Simulation summary

polar orthorhombic (Pca21) Hf0.5Zr0.5O2 with Ti on 6.25% of the cation sites, clamped to the polar phase's (111) plane at -1% biaxial strain, in its own lowest orientation, one quasi-random Hf15Zr15Ti2O64 cell; LDA (remark: not checked against measurements); shortest axis of the pseudocubic unit cell: 4.957 Å; middle pseudocubic lattice parameter: 4.980 Å; longest pseudocubic lattice constant: 5.163 Å
intermediate of the gas-phase ligand exchange RuCp2 + AlH3 → RuHCp + AlH2Cp, singlet, with both the old and the new bonds; r2SCAN-D4//ωB97X-D3(BJ) (remark: not checked against measurements); ΔH_298 with respect to the isolated reactants: -49.5 kJ mol⁻¹
tin cluster containing 6 atoms, supported on tungsten(110), unreacted with the surface; r2SCAN+rVV10 (remark: this method missed its lab check; a larger cell may hold a lower, longer shape); energy of the heaped or upright form less the flat-lying form: 1.41 eV
monoclinic hafnia, interstitial Cu, net spin 1 μB at charge +2 and 0 μB at charge +1; HISS + one-dimensional multiphonon theory with HSE06 coupling (remark: one vibration describes it poorly; the host also self-traps holes; depends on where the coupling is taken; such values missed their lab check badly, and real capture can be far faster); hole capture cross section by direct multiphonon emission at 300 K for the defect in charge state +1: 1.9e-21 cm²
Pca2₁ ZrO$_{2}$ with 6.25% Pr on cation sites, compensated by vacancies on 1.56% of O sites, stress-free, one quasi-random Zr30Pr2O63 cell, single domain, axis 1 the long one and 3 along the polarization as counted from fluorite; HSE06 (remark: not checked against measurements); stiffness coefficient C44: 83 GPa; stiffness coefficient C55: 68 GPa; stiffness coefficient C66: 103 GPa
antiparallel bilayer of MoSe2 sliding from AbA BaB to AbA CbC stacking, sites lettered from the bottom, anions in capitals; rev-vdW-DF2 (remark: not checked against measurements); lattice constant (fixed at the monolayer value): 3.294 Å
amorphous Al$_{2}$O$_{3}$ with 7.2 OH/nm², reaction O-[C4H12NSi]* + Mo(NMe2)4 → O-Mo(NMe2)3* + [C4H12NSi]NMe2 (Mo(NMe2)4 = tetrakis(dimethylamido)molybdenum) at a full inhibitor layer of bis(dimethylamino)dimethylsilane (bound by SiMe2(NMe2)2 + H* → SiC4H12N* + C2H7N; 1.8 per nm²), 1.11 nm² cell; HSE06-D3(BJ)//r2SCAN+rVV10 (remark: not checked against measurements; one patch of a glass that a learned potential made; the slab has a lower form); ΔE$_{r}$ for non-interacting reactants going to non-interacting products: 0.86 eV
(10$\bar{1}$0) slab in vacuum with 5 cation layers cleaved from bulk wurtzite AlN (space group P6_3mc), bare; r2SCAN+rVV10 (remark: not checked against measurements); surface formation energy (mean of both faces): 2.64 J/m2; excess energy over wurtzite bulk (P63mc): 508.0 meV per cation; unsigned vacuum potential jump ΔV$_{vac}$ between opposite faces: 0.00 eV
single Ru adatom on Ru(0001) with Si preadsorbed at 15.7 × 10¹⁴ atoms/cm², 1.02 nm² cell; rev-vdW-DF2 (remark: this method missed its lab check on clean surfaces; the layer is metastable); formation energy relative to Ru(s): 0.43 eV; change in adsorbate binding energy from the clean surface (positive = weakened, negative = strengthened): -0.91 eV
amorphous Ga2O3, Ga atom (bonded to 4 O at 1.80 to 1.85 Å), defect-free, quenched sample 2; HSE06 on r2SCAN geometries (remark: such values missed their lab check; a learned potential made the glass); NQCC C_Q for Ga-71: 20.3 MHz
3C-silicon carbide, substitutional Y on the Si site, charge -1, no free-carrier scattering, 1e20 defects/cm³; r2SCAN + T-matrix and Boltzmann transport (remark: this method missed its lab check on dopants that give free carriers; the defect's scattering is probably a little low); mode-averaged phonon-defect scattering rate at ν = 2 THz: 1.2 ns⁻¹; mode-averaged phonon-defect scattering rate at ν = 3 THz: 16 ns⁻¹; mode-averaged phonon-defect scattering rate at ν = 4 THz: 540 ns⁻¹; mode-averaged phonon-defect scattering rate at ν = 6 THz: 110 ns⁻¹; mode-averaged phonon-defect scattering rate at ν = 8 THz: 100 ns⁻¹; mode-averaged phonon-defect scattering rate at ν = 12 THz: 68 ns⁻¹
InGaZnO$_{4}$ (amorphous, low density, 5.24 g/cm³), O atom (bonded to 1 In, 1 Ga and 1 Zn; 2.99 Å from the defect) at interstitial H (charge -1; as a hydroxyl; nearest metals Zn at 2.4 Å, Zn at 2.4 Å, Ga at 2.6 Å, In at 2.9 Å and In at 3.5 Å); LAK on r2SCAN geometries (remark: such values missed their lab check; a learned potential made the glass; it may ionize in a larger cell; metals trap two of the electrons, and in HSE06 such forms are almost never as stable as charge +1); ¹⁷O QCC (C_Q): 3.98 MHz